1. pristine α-Al2O3(0001), surface Al atom (bonded to 6 O; 0.7 Å below the adsorbate-free surface's top heavy atom) beside reacted Cl2 (split into Cl (on O) and Cl (on Al)), θ = 0.73 nm⁻²: r²SCAN+rVV10 (remark: other products may be lower) minimum Al–O bond length 1.72 angstrom, length of the longest aluminum–oxygen bond 2.15 angstrom